Calculated properties

crystal  space group  functional  result
V₂Mo₂O₁₁  #5  r2SCAN+rVV10  min. optical phonon freq. 66 cm-1; highest phonon frequency at Γ with the non-analytical term correction 1069 cm-1
BaHgO₂  #58  r2SCAN+rVV10  min. optical phonon freq. -21 cm-1; highest phonon frequency at Γ with the non-analytical term correction 648 cm-1
Ba(N₃)Cl  #11  r2SCAN+rVV10  min. optical phonon freq. 64 cm-1; highest phonon frequency at Γ with the non-analytical term correction 2210 cm-1; combined spectral width of the hyperbolic regions 171 cm-1
AgInS₂  #166  r2SCAN+rVV10  min. optical phonon freq. 69 cm-1; highest phonon frequency at Γ with the non-analytical term correction 284 cm-1
BeGe2F6  C2  r2SCAN+rVV10  min. optical phonon freq. 62 cm-1; highest phonon frequency at Γ with the non-analytical term correction 889 cm-1; combined spectral width of the hyperbolic regions 493 cm-1
KBe2Br3Cl2  C2  r2SCAN+rVV10  min. optical phonon freq. 46 cm-1; highest phonon frequency at Γ with the non-analytical term correction 645 cm-1; combined spectral width of the hyperbolic regions 222 cm-1
KMg₄As₃  #123  r2SCAN+rVV10  min. optical phonon freq. 47 cm-1; highest phonon frequency at Γ with the non-analytical term correction 333 cm-1; in-phase vibration frequency of K and its periodic replicas 74 cm-1
KNbO₃  #62  DFT-r2SCAN  min. optical phonon freq. 109 cm-1; frequency of the softest polar mode 174 cm-1; width of the negative-permittivity region between 30 and 330 cm⁻¹ 93 cm-1